DFT results

We ran r2SCAN+U on MnBa3Sb2O9 (P-3m1) (for T = 300 K) and found that its κph ∥ a is 4.7 W m⁻¹ K⁻¹, its lattice thermal conductivity κl in the b direction is 4.7 W m⁻¹ K⁻¹ and its lattice thermal conductivity along [001] is 3.9 W m⁻¹ K⁻¹.

We ran DFT-r2SCAN on AlRhFeZr (F-43m) and found that its mean on-site interatomic force constant (IFC) for Zr is 233 N/m, its mean on-site interatomic force constant (IFC) for Fe is 142 N/m, its mean on-site interatomic force constant (IFC) for Rh is 187 N/m and its mean on-site interatomic force constant (IFC) for Al is 129 N/m.

When huntite-type yttrium aluminium borate (for T = 600 K) is calculated with DFT-r2SCAN, the phonon frequency below which 50% of the heat is carried for a grain size of 100 nm is 145 1/cm and the phonon frequency below which 90% of the heat is carried for a grain size of 100 nm is 392 1/cm.

We ran DFT-r2SCAN on CdCu2SiS4 (I-42m) (remark: signs depend on the cell's orientation) and found that its e14 is -0.32 C/m2 and its e36 is -0.19 C/m2.